Cr3Mo5 (Im-3m, no. 229) | HSE06 (remark: doubtful: it includes the strain energy of another functional's geometry) | formation energy 0.45 eV per atom